When Ba2ZrO4(110) (I4/mmm) on a Bi2O3(010) (P21/c) substrate is calculated with r2SCAN+rVV10 with HSE06 band edges, the valence-band offset (film minus the substrate) is 0.31 eV.
We ran r2SCAN+rVV10 with dielectric-dependent hybrid r2SCAN band edges on ZnSnAs2(100) (I-42d) on an InGaP2(001) (P-4m2) [zincblende (100)] substrate, fit 4 (remark: not checked against measurements) and found that its valence-band offset (film minus the substrate) is 0.53 eV and its conduction-band offset (film minus the substrate) is -0.74 eV.
We ran r2SCAN+rVV10 with HSE06 band edges on Ca4As2O(001) (I4/mmm) on a BPO4(100) (I-4) substrate and found that its valence-band offset (film minus the substrate) is 8.54 eV and its conduction-band offset (film minus the substrate) is 0.76 eV.
We ran r2SCAN+rVV10 with HSE06 band edges on RuAl2(111) (Fddd) on a MnTiO3(0001) (R-3) substrate and found that its valence-band offset (film minus the substrate) is 2.75 eV and its conduction-band offset (film minus the substrate) is -0.01 eV.
When Pb2ZrTiO6(110) (I4mm) [perovskite (100)] on a ZnSnAs2(100) (I-42d) substrate is calculated with r2SCAN+rVV10 with HSE06 band edges, the valence-band offset (film minus the substrate) is -1.91 eV.
When AlP(110) (F-43m) on an AlGaAs2(112) (P-4m2) [zincblende (110)] substrate, fit 2 is calculated with r2SCAN+rVV10 with dielectric-dependent hybrid r2SCAN band edges (remark: not checked against measurements), the valence-band offset (film minus the substrate) is -1.02 eV and the conduction-band offset (film minus the substrate) is -0.33 eV.
When R-3c InF3(01-12) on Fd-3m CoCr2O4(111) is calculated with r2SCAN+rVV10 with HSE06 band edges, the valence-band offset (film minus the substrate) is -4.09 eV and the conduction-band offset (film minus the substrate) is -1.50 eV.
We ran r2SCAN+rVV10 with HSE06 band edges on BaNiO3(10-10) (P63/mmc) on a Ta2O5(100) (C2/c) substrate and found that its valence-band offset (film minus the substrate) is 0.69 eV and its conduction-band offset (film minus the substrate) is -0.80 eV.